Calculated properties

monoclinic Pd6RhPtMn (Cm, monoclinic)
functional: MACE-MPA-0 (machine-learned potential)
remark: not the ground state
G_VRH: 61.91 GPa
Young's modulus E in the Hill approximation: 165.2 GPa
maximum phonon frequency at Γ (simulation cell): 198.6 cm⁻¹
alloy formation enthalpy from the C2/m parent compounds MnRh2Pd6 and MnPt2Pd6: 0.554 meV per atom
isotropic Poisson ratio (VRH): 0.334
longitudinal wave speed cL in a polycrystal: 4.543 km/s

Zn6Se5Te (P31m), (10-10) surface, 6.0 Å film
functional: HSE
calculated band gap: 3.19 eV

tetragonal Ac2MgO4 (I4/mmm, tetragonal)
functional: MS-PBEl
calculated largest eigenvalue gap in the neighborhood of the Fermi level: 2.820 eV
calculated HOMO-LUMO gap: 2.820 eV

cubic Hf3N4 (I-43d), Pd substituting for Hf, 1 in 12
functional: r²SCAN
cell parameter a: 6.717 Å
mean dopant–neighbour distance over the 8 closest atoms: 2.394 Å
per-atom volume change ΔV/V0: 0.455 %